Simulation summary

We ran HSE06 at r²SCAN's lattice on interstitial C next to interstitial O in 4H-SiC (P63mc) (4H polytype, charge +2, Cs symmetry) (remark: further local modes may be missing) and found that its average distance between the defect C atom and 2 neighboring C atoms is 1.406 angstrom and its oxygen–carbon bond distance in the defect center is 1.444 angstrom.